Computed values

CaV2O6 (#15) by DFT-r2SCAN → atomic volume 16.0 Å³ per atom